DFT results

With DFT-r2SCAN, we obtain for monoclinic Na₂CaPbO₄ in C2/m a cell volume per atom of 13 Å³ per atom.